Computed values

## Al3 Os2 in #139, disorder due to antisite defects, long-range order parameter 0.75, where 1 is ordered and 0 random, begun with parallel moments
PBEsol results
smallest nearest-neighbour separation between osmium atoms: 2.44 Å
shortest Os–Al distance: 2.38 Å
smallest nearest-neighbour separation between aluminum atoms: 2.52 Å

## OsSi in Pm-3m, antisite disorder, long-range order parameter 0.75, where 1 is ordered and 0 random
PBEsol results
remark: the lattice partly rebuilt itself on relaxing
smallest nearest-neighbour separation between osmium atoms: 2.51 Å
shortest Os–Si distance: 2.27 Å
smallest nearest-neighbour separation between silicon atoms: 2.23 Å